Within r2SCAN+rVV10, a single Cu adatom on Cu(111) with the in-plane lattice expanded by 1.5% in both directions (remark: not checked against measurements) is found to have a hopping diffusion barrier in the easiest direction of 0.063 eV.
a single Ir adatom on Mo(110) was studied in RPBE (remark: the same calculation in r2SCAN+rVV10 missed its lab check on barriers), where its hopping diffusion barrier in the easiest direction equals 0.726 eV.
a single Ru adatom on Ru(0001), with a full layer of H in fcc hollows was studied in rev-vdW-DF2 (remark: the same calculation in r2SCAN+rVV10 missed its lab check on barriers; the adatom is metastable, as it's lower once it enters or rearranges the surface; it has partly or wholly broken a bond of the surface; functionals disagree on its spin), where its hopping diffusion barrier in the easiest direction equals 0.459 eV.
Within r2SCAN+rVV10, one copper adatom on a 1×1 commensurate palladium overlayer two atomic layers thick on W(110) (remark: not checked against measurements; the added element's arrangement is assumed) is found to have a hopping diffusion barrier in the easiest direction of 0.499 eV.
Within r2SCAN+rVV10, a single Ru adatom on Co(0001) with Ta in a quarter of its top layer (remark: not checked against measurements; the added element's arrangement is assumed) is found to have a hopping diffusion barrier in the easiest direction of 0.547 eV and a barrier for exchange with a surface atom of 1.011 eV.
Within GGA-PBEsol, a single Mo adatom on two layers of pseudomorphic Ru on Ir(111) (remark: not checked against measurements; the added element's arrangement is assumed) is found to have a hopping diffusion barrier in the easiest direction of 0.581 eV.
Ru adatom on Ru(1 ML)/Rh(111), pseudomorphic was studied in GGA-PBEsol (remark: not checked against measurements; functionals disagree on its spin; the added element's arrangement is assumed), where its hopping diffusion barrier in the easiest direction equals 0.500 eV.
Within r2SCAN+rVV10, a single Hf adatom on Ta(110) (remark: this method missed its lab check on barriers) is found to have a hopping diffusion barrier in the easiest direction of 0.366 eV.
a single Mo adatom on bare NiAl(110) was studied in r2SCAN+rVV10 (remark: this method missed its lab check on barriers; functionals disagree on its spin), where its hopping diffusion barrier in the easiest direction equals 0.308 eV and its hopping diffusion barrier in the second easiest direction equals 0.389 eV.